Calculated properties

We ran r2SCAN+rVV10 on a surface O atom (bonded to Si, and to Hf of the adsorbate; 1.0 Å below the adsorbate-free surface's top heavy atom) beside reacted Hf(OiPr)4 (split into C9H21HfO3 (on O) and C3H7O (on Si)) on a-SiO₂ (4.1 Si-CH₃/nm²) (0.34 nm⁻² coverage) (remark: one small patch, and a learned potential made the glass; other products may be lower) and found that its bond length O-Si is 1.59 Å and its bond length O-Hf (to the adsorbate) is 2.00 Å.